Crystal	Space group	Case	Method	Near-Fermi-level density of states (DOS, window half-width ≈ 0.2 eV) [states/eV per atom]	Strain energy [meV atom⁻¹]	Mean in-plane stress σ∥ (positive = tensile) [GPa]
YNi3Cu2	P6/mmm, No. 191	+1.5% biaxial strain in the (0001) plane, other dimensions held	r2SCAN	0.678	6.319	4.729